Calculated properties

LDA gives Pd12CuIn3 (space group P4/mmm) a D(E) averaged from about 0.4 eV below to about 0.4 eV above E_F of 0.819 states/eV per atom.

WC predicts that Y6Ru8BiSb (space group P2/m) has a D(E) averaged from about 0.4 eV below to about 0.4 eV above E_F of 0.661 states/eV per atom.

LDA predicts that SnGe (space group Cm) has a D(E) averaged from about 0.4 eV below to about 0.4 eV above E_F of 0.079 states/eV per atom.

HSE06 gives the point defect O(i)[0] in Fr2CuF6 (space group Fm-3m) (36-atom supercell) (remark: doubtful: the cells may differ in a second way, such as a distortion that only some of them made, so their differences needn't come from the stated change) a D(E) averaged from about 0.4 eV below to about 0.4 eV above E_F of 0.282 states/eV per atom.